Computed values

Crystal  Symmetry  Method  Remark  Result
Al3 Au1 Ca3 Ge2  No. 189  PET-OMat-S (machine-learned potential)  -  bulk modulus 62 GPa
Au1 Bi1 F4  No. 141  r²SCAN  doubtful: two programs disagree under PBEsol  lowest optical phonon at the zone centre (negative if imaginary) -42.73 cm⁻¹